Computed values

We ran r2SCAN meta-GGA on Mo_{Si} in tantalum disilicide (TaSi2) in P6222, no. 180 and found that its net Bader charge of molybdenum is 0.04 e, its μ(Mo) is 0.0 Bohr magnetons, its defect relaxation volume is 6.5 Å3, its closest Mo-Si contact is 2.62 Å and its closest Mo-Ta contact is 2.65 Å.